Simulation summary

Within vdW-DF-cx, HfScN (P3m1) is found to have a density of electronic states g(E) within roughly 0.2 eV on either side of the Fermi level of 0.722 states/eV per atom and a mean Fermi velocity ⟨vF⟩ of 2.710 10⁵ m/s.

In₅AgNi₂Pd₂ (112̄0) (P3m1) (4.4 Å film) was studied in r2SCAN+rVV10, where its density of electronic states g(E) within roughly 0.2 eV on either side of the Fermi level equals 0.577 states/eV per atom.